r²SCAN+rVV10 predicts that the reaction GeH3* + H* → GeH2* + H2(g) (elimination from an adsorbed fragment; the group's H leaves with the other site's H, and its Ge atom bonds to that site) at the two atoms of one dimer (Si-GeH3 and Si-H) on otherwise H-covered Si(001) with a (2×1) reconstruction (periodic surface cell, 2.36 nm²) (remark: the saddle may be that of another motion) has a zero-point vibrational energy correction to the barrier height of -0.16 eV.